DFT results

| Crystal | Symmetry | Functional | E_g (QSGW with vertex corrections) [eV] | Minimum vertical gap E_g,dir at the vertex-corrected QSGW level [eV] |
|---|---|---|---|---|
| LiBeP | P63mc | QSGW with the vertex | 2.43 | 2.78 |
| (HXe)(CN) | R3m | QSGW with the vertex | 6.78 | 6.85 |
| SiS2 | Ibam | QSGW with the vertex | 5.80 | 6.28 |
| double perovskite Sr2AlTaO6 | Fm-3m | QSGW with the vertex | 6.71 | 6.71 |
| TiSi2O6 | C2 | QSGW with the vertex | 8.39 | 8.46 |
| ilmenite-type TlSbO3 | - | QSGW with the vertex | 4.34 | 4.74 |
| AlSiCN | R3m | QSGW with the vertex | 3.44 | 4.19 |
| SrO2 | C2/c | QSGW with the vertex | 6.93 | 7.06 |